Simulation summary

- Sn_2 on bare Si(100)-p(2×2) with tilted (buckled) dimers, lowest-energy isomer identified, without surface reaction: PBEsol (remark: the same calculation in r2SCAN+rVV10 missed its lab check; the program warned about an electronic state) cohesive energy per atom of the adsorbed cluster, including its bonding to the surface, vs. free atoms (positive = bound) 3.77 eV
- amorphous indium gallium oxide with an atomic In:Ga ratio of 3:1, O atom (bonded to 3 In at 2.04 to 2.25 Å), non-defective cell, melt-quench realization 4: HSE06 on r2SCAN geometries (remark: such values missed their lab check; a learned potential made the glass) ¹⁷O quadrupolar coupling constant C_Q 5.85 MHz